First-principles data

crystal & symmetry & case & functional & remark & result \\
\hline
titanium substituting for aluminum at the coincidence interface between Al-terminated θ-CuAl$_2$(001) and TiN(001) & - & one impurity atom per 0.72 nm², near-coincidence match of 1:4 surface cells, in-plane rotation 0°, misfit accommodated by straining TiN 0.3% and 0.3% & GGA-PBEsol & the same calculation in r2SCAN missed its lab check; an idealized interface, with no sites tried inside the TiN & Rice-Wang change in the work of separation per solute atom (negative if embrittling) (solute on the CuAl2 fracture surface) 0.31 eV \\
MgO & Fm-3m & Ni on Mg's site, net spin 0 μB at charge +2 and 1 μB at charge +1 & DD-r2SCAN & a lower electronic state was found; such values missed their lab check & vertical emission energy if radiative (electron capture at charge +2) 5.99 eV; vertical photoionization energy (hole release from charge +2) 2.63 eV \\